compound  space group  theory  modulus of rigidity [GPa]  Young's modulus (Y) [GPa]  negative ratio of transverse to axial strain  crystallographic density D<sub>x</sub> [g/cm^3]  bulk modulus (K) [GPa]  universal anisotropy index (5G_V/G<sub>R</sub> + K<sub>V</sub>/K<sub>R</sub> − 6)
HoSnGe  Cmcm, no. 63  r2SCAN meta-GGA  45.9  114  0.24  8.45  70.0  0.67
Mg<sub>4</sub>MnPt<sub>5</sub>  P4/mmm, no. 123  r2SCAN meta-GGA  69.8  180  0.29  12.2  144  0.75
Mg<sub>2</sub>MnTiN<sub>4</sub>  P2/m, no. 10  r2SCAN meta-GGA  171  407  0.19  4.57  215  0.08
Zr<sub>5</sub>In<sub>4</sub>Al  P4/mmm, no. 123  r2SCAN meta-GGA  56.9  144  0.26  7.31  102  0.67
AgBi<sub>2</sub>RuO<sub>8</sub>  Cmmm, no. 65  r2SCAN meta-GGA  54.6  146  0.33  8.01  144  2.5
Y<sub>3</sub>Rh<sub>7</sub>P<sub>4</sub>  C2/m, no. 12  r2SCAN meta-GGA  79.5  207  0.30  8.39  174  0.21
Co<sub>3</sub>PdTe<sub>8</sub>  C2/m, no. 12  r2SCAN+rVV10  21.6  57.0  0.32  7.81  44.3  2.3
ZnInRhO<sub>4</sub>  Imma, no. 74  r2SCAN meta-GGA  58.2  157  0.35  6.96  173  0.11